First-principles data

According to rev-vdW-DF2, pseudomorphic Pd on Ir(111) (remark: the same calculation in r2SCAN+rVV10 missed its lab check on wetting) has an energy per atom to add monolayer 1 from the unstrained bulk metal (negative if it wets) of -0.33 eV, an energy per atom to add monolayer 2 from the unstrained bulk metal of -0.06 eV, an energy per atom to add monolayer 3 from the unstrained bulk metal of 0.04 eV, a change in surface energy from the first monolayer, against the bulk metal of -0.82 J/m², a binding energy per atom of the first monolayer against free atoms (positive if bound) of 4.35 eV and an energy per atom to bury the first monolayer under the substrate's top layer of 0.56 eV.
At the r2SCAN ΔSCF on r2SCAN+rVV10 geometries level, a surface In atom (bonded to 5 O, and to Cl of the adsorbate; 1.2 Å below the adsorbate-free surface's top heavy atom) beside reacted TaCl5 (split into Cl4Ta (on In and O) and Cl (on Ga)) on amorphous InGaZnO4 with 6.9 OH groups/nm² (at a coverage of 0.86/nm²) (remark: its lab check passed, but had no case like this; one small patch, and a learned potential made the glass; the surface is metastable, as it has a lower form; other products may be lower) shows a core-level In 3d5/2 binding-energy shift (relative to the substrate's own line) of 0.57 eV, an initial-state part of the In 3d5/2 shift (relative to the substrate's own line) of 0.36 eV and a final-state (screening) part of the In 3d5/2 shift (relative to the substrate's own line) of 0.21 eV.
At the rev-vdW-DF2 level, Zn in place of one Al atom 1.1 Å below the Al-terminated Al3Ta(110) surface (remark: this method missed its lab check on pure metals) shows a substitution energy (Zn taken from solid Zn, Al returned to solid Al) of 0.45 eV and a segregation energy (from the like site 4.0 Å deep, negative if this site is favored) of 0.14 eV.
According to LAK ΔSCF on r2SCAN geometries, an In atom (with a share of the trapped electrons; neighbours O at 2.13, 2.14, 2.18 and 2.49 Å; nearest metal In at 2.82 Å; 5.17 Å from the defect) at interstitial H (charge -1; as a hydroxyl; nearest metals In at 2.4 Å, Zn at 2.5 Å, In at 2.5 Å, In at 2.8 Å and In at 2.9 Å) in amorphous In-Ga-Zn oxide (In:Ga:Zn = 4:1:1) (remark: not checked against measurements; a learned potential made the glass; metals trap two of the electrons, and in HSE06 such forms are almost never as stable as charge +1; includes a lasting rearrangement of the glass; without the cell's charged background, about 0.2 eV higher per unit of positive charge) has a core-level In 3d binding-energy shift (relative to its element's mean in the defect-free film) of -0.37 eV.
At the rev-vdW-DF2//PBE0-D3(BJ) level, the gas-phase reaction Ru(MeCp)2 → Ru(MeCp) + MeCp (remark: not checked against measurements) shows a reaction enthalpy at 298 K of 564.3 kJ/mol.
According to ωB97M-V//ωB97X-D3(BJ), CaBr⁻ → Br⁻ + Ca (gas phase) (remark: not checked against measurements) has a dissociation energy at 0 K of 1.43 eV.
At the HSE06 ΔSCF on r2SCAN+rVV10 geometries level, a surface Ge atom (bonded to H and 2 Ge, and to Cl of the adsorbate; level with the adsorbate-free surface's top heavy atom) beside reacted Cl2 (split into Cl (on Ge) and Cl (on Si)) on Si0.5Ge0.5(100)-(2×1), with one H on each dimer atom (coverage 0.82 per nm²) (remark: one random arrangement of the alloy; a 3p hole stands in for the 3d one; other products may be lower) shows a core-level Ge 3d5/2 binding energy (from the vacuum level of the adsorbate-free surface, calibrated to one measured line) of 34.54 eV and a core-level Ge 3d5/2 binding-energy shift (relative to the substrate's own line) of 0.86 eV.
At the r2SCAN ΔSCF on r2SCAN+rVV10 geometries level, a Mo atom (bonded to 2 O and 2 Cl, and to Co of the surface) of intact adsorbed MoO2Cl2 on bare Co(0001) (coverage 1.19 per nm²) (remark: not checked against measurements; partly dissociated, with a bond stretched by over 18%; at best metastable, as a reacted form is lower; about the mean of a spin-split line; less sure for a transition metal in a compound) shows a core-level Mo 3d5/2 binding-energy shift (relative to Mo bonded to 2 O and 2 Cl in gaseous MoO2Cl2, after adding the adsorbate-free surface's work function) of -5.33 eV, an initial-state part of the Mo 3d5/2 shift (relative to Mo bonded to 2 O and 2 Cl in gaseous MoO2Cl2, after adding the adsorbate-free surface's work function) of -1.31 eV and a final-state (screening) part of the Mo 3d5/2 shift (relative to Mo bonded to 2 O and 2 Cl in gaseous MoO2Cl2, after adding the adsorbate-free surface's work function) of -4.02 eV.
According to r2SCAN+rVV10, Sc-doped wurtzite AlN with Sc on 25% of cation sites, filling adjacent (0001) planes one after another (mechanically free, Al36Sc12N48 cell, lowest of the unconstrained pathways found for reversing the polarization of 48 formula units) has a volume per cation site (at the transition state) of 23.08 Å³, a c/a ratio (at the transition state) of 1.644 and a calculated band gap (at the transition state) of 3.44 eV.
At the scalar-relativistic PBE0 level, an isolated pair of neutral Nb and I atoms (lowest electronic state found, head-on collision, by centre-of-mass energy) (remark: not checked against measurements) shows a distance of closest approach (at 1 eV) of 2.038 Å, a distance of closest approach (at 3 eV) of 1.957 Å, a distance of closest approach (at 10 eV) of 1.784 Å, a distance of closest approach (at 30 eV) of 1.552 Å, a distance of closest approach (at 100 eV) of 1.250 Å and a distance of closest approach (at 300 eV) of 0.968 Å.
According to ωB97X-D3(BJ), gaseous Mo(NH2) (name: amidomolybdenum) (remark: a structure keeps a stray imaginary mode) has a zero-point energy of 0.621 eV.
At the LAK on r2SCAN geometries level, an O atom (bonded to 2 In and 1 Zn; to 2 In and 2 Zn without the defect; 2.07 Å from the defect) at interstitial H (charge +1; as a hydroxyl; nearest metals In at 2.6 Å, In at 2.6 Å, Zn at 2.7 Å, Zn at 2.8 Å and Zn at 3.0 Å) in a-InZnO (In:Zn = 2:1) (remark: such values missed their lab check; a learned potential made the glass; includes a lasting rearrangement of the glass) shows a quadrupole coupling C_Q of ¹⁷O of 2.74 MHz.
According to ωB97M(2)//PBE0-D3(BJ), the gas-phase reaction SnF2(OH)2 → SnF(OH)2 + F has a bond dissociation enthalpy at 298 K of 463.9 kJ/mol.
According to ωB97X-D3(BJ), gaseous SiHEt⁻ (doublet, anion of: ethylhydridosilicon) has a Hirshfeld charge on the Si atom of -0.47 e, a Hirshfeld charge on the lone H on the central Si of -0.17 e, a Hirshfeld charge on the ethyl ligand of -0.36 e, a Hirshfeld spin population on the Si atom of 0.83, a Hirshfeld spin population on the lone H on the central Si of 0.04 and a Hirshfeld spin population on the ethyl ligand of 0.13.
According to r2SCAN-D4//ωB97X-D3(BJ), gaseous SiHBr2 (name: dibromosilyl radical) (remark: not checked against measurements) has a vertical ionization energy of 8.69 eV, a vertical electron affinity of 1.47 eV, an adiabatic electron affinity of 2.35 eV and an anion vertical detachment energy of 2.99 eV.
At the LAK on r2SCAN geometries level, an In atom (bonded to 5 O; 2.86 Å from the defect) at interstitial H (charge +1; as a hydroxyl; nearest metals Zn at 2.3 Å, Zn at 2.3 Å, In at 2.6 Å, In at 2.9 Å and In at 3.0 Å) in amorphous In-Ga-Zn oxide (In:Ga:Zn = 3:1:2) (remark: such values missed their lab check, which had only other elements; a learned potential made the glass) shows a quadrupole coupling C_Q of ¹¹⁵In of -239 MHz.